* stannite CuZn$_2$GaSe$_4$ (space group I$\bar{4}$2m, no. 121), Cu-on-Zn antisite (Cu$_{Zn}$), growth conditions most conducive to defect formation: r²SCAN with HSE06 band edges (remark: further charges may be stable) ΔE$_f$(q = -1) with the Fermi energy at the VBM 0.89 eV
* ordered W$_{0.5}$Mo$_{0.5}$SeS (space group P$\bar{6}$m2, no. 187), F replacing S (F$_{S}$), growth conditions most conducive to defect formation: r²SCAN+rVV10 with HSE06 band edges ΔE$_f$(q = +1) with the Fermi energy at the VBM 1.43 eV, ΔE$_f$(q = 0) with the Fermi energy at the VBM 1.89 eV, ΔE$_f$(q = -1) with the Fermi energy at the VBM 3.18 eV
* Cd$_4$BeSe$_5$ (space group I$\bar{4}$, no. 82), Cd-on-Se antisite (Cd$_{Se}$), 8g site at (0.09, 0.82, 0.78), under growth conditions most favorable to the defect: r²SCAN+rVV10 with HSE06 band edges ΔE$_f$(q = +2) with the Fermi energy at the VBM -0.38 eV
* CaMgB$_{14}$ (space group Imma, no. 74), Mg vacancy (V$_{Mg}$), growth conditions most conducive to defect formation: r²SCAN with HSE06 band edges ΔE$_f$(q = +2) with the Fermi energy at the VBM 0.64 eV, ΔE$_f$(q = +1) with the Fermi energy at the VBM 0.88 eV, ΔE$_f$(q = 0) with the Fermi energy at the VBM 1.61 eV, ΔE$_f$(q = -1) with the Fermi energy at the VBM 2.42 eV, ΔE$_f$(q = -2) with the Fermi energy at the VBM 3.75 eV
* pectolite (NaCa$_2$Si$_3$O$_8$(OH)), Ca vacancy (V$_{Ca}$), Wyckoff 2i, x = 0.36, y = 0.42, z = 0.15, growth conditions giving the defect its lowest formation energy: r²SCAN with HSE06 band edges ΔE$_f$(q = -1) with the Fermi energy at the VBM 5.34 eV, ΔE$_f$(q = -2) with the Fermi energy at the VBM 8.29 eV
* tetraboron carbide (space group Cm, no. 8), S replacing C (S$_{C}$), 2a site (0.2, 0, 0.99), most favorable growth conditions for the defect: r²SCAN with HSE06 band edges ΔE$_f$(q = +2) with the Fermi energy at the VBM 1.58 eV, ΔE$_f$(q = +1) with the Fermi energy at the VBM 3.76 eV, ΔE$_f$(q = 0) with the Fermi energy at the VBM 5.35 eV, ΔE$_f$(q = -1) with the Fermi energy at the VBM 8.41 eV, ΔE$_f$(q = -2) with the Fermi energy at the VBM 11.76 eV
* Na3As (space group P63/mmc), C on As's site, in the growth that favours it most: r²SCAN with HSE06 band edges ΔE$_f$(q = +3) with the Fermi energy at the VBM 2.93 eV, ΔE$_f$(q = +2) with the Fermi energy at the VBM 2.72 eV, ΔE$_f$(q = +1) with the Fermi energy at the VBM 3.25 eV, ΔE$_f$(q = 0) with the Fermi energy at the VBM 3.94 eV, ΔE$_f$(q = -1) with the Fermi energy at the VBM 5.27 eV
* Ag$_2$HgSiS$_4$ (space group Pmn2$_1$, no. 31), S-on-Hg antisite (S$_{Hg}$), growth conditions most conducive to defect formation: r²SCAN with HSE06 band edges (remark: further charges may be stable) ΔE$_f$(q = +2) with the Fermi energy at the VBM 1.59 eV, ΔE$_f$(q = +1) with the Fermi energy at the VBM 1.58 eV, ΔE$_f$(q = 0) with the Fermi energy at the VBM 1.33 eV
* Ba$_3$(VO)$_2$(PO$_4$)$_4$ (space group P$\bar{1}$, no. 2), Ba vacancy (Vac$_{Ba}$), 2i site at (0.42, 0.79, 0.41), in equilibrium with the host's decomposition products: r²SCAN with HSE06 band edges (remark: further charges may be stable) ΔE$_f$(q = +2) with the Fermi energy at the VBM 1.25 eV, ΔE$_f$(q = +1) with the Fermi energy at the VBM 2.62 eV, ΔE$_f$(q = 0) with the Fermi energy at the VBM 4.20 eV, ΔE$_f$(q = -1) with the Fermi energy at the VBM 4.88 eV, ΔE$_f$(q = -2) with the Fermi energy at the VBM 6.36 eV
* Ga$_2$TeS$_2$ (space group I4$_1$md, no. 109), Ni replacing Ga (Ni$_{Ga}$), growth conditions most conducive to defect formation: r²SCAN+rVV10 with HSE06 band edges ΔE$_f$(q = +1) with the Fermi energy at the VBM 1.76 eV, ΔE$_f$(q = 0) with the Fermi energy at the VBM 1.56 eV, ΔE$_f$(q = -1) with the Fermi energy at the VBM 2.38 eV, ΔE$_f$(q = -2) with the Fermi energy at the VBM 4.80 eV, ΔE$_f$(q = -3) with the Fermi energy at the VBM 7.87 eV
* BaMoO$_3$(SeO$_3$) (space group P2$_1$/c, no. 14), K replacing Ba (K$_{Ba}$), growth conditions most conducive to defect formation: r²SCAN with HSE06 band edges ΔE$_f$(q = +1) with the Fermi energy at the VBM 1.22 eV, ΔE$_f$(q = 0) with the Fermi energy at the VBM 1.52 eV, ΔE$_f$(q = -1) with the Fermi energy at the VBM 2.60 eV
* LiCuO (space group I4/mmm, no. 139), Li vacancy (V$_{Li}$), growth conditions most conducive to defect formation: r²SCAN with HSE06 band edges ΔE$_f$(q = 0) with the Fermi energy at the VBM 1.41 eV, ΔE$_f$(q = -1) with the Fermi energy at the VBM 1.61 eV